First-principles data

| compound | case | theory | remark | net Bader charge of the adsorbate [e] | work function shift upon adsorption [eV] | highest unscaled harmonic adsorbate frequency ω_max [cm⁻¹] |
|---|---|---|---|---|---|---|
| CH₂CH₂I on CH₂CHCH₂-precovered Rh(111) (3.0 CH₂CHCH₂/nm²) | 1.01 nm² cell | rev-vdW-DF2 | the layer rearranges into a higher form than its reference, and a lower one may exist; an adsorbed state may be short-lived | -0.03 | -0.19 | 3051 |
| CHOH adsorbed on a Ru(0001) slab already carrying 1.9 chd per nm² | 1.59 nm² cell, chd: 1,3-cyclohexadiene | rev-vdW-DF2 | an adsorbed state may be short-lived | -0.48 | -0.10 | 3481 |